When hexagonal gallium monosulfide is calculated with vdW-DF2, the lattice parameter a is 3.750 Å and the unit cell dimension c is 16.019 Å. In experiments on it, a = 3.59, c = 15.44 Å (α, hexagonal).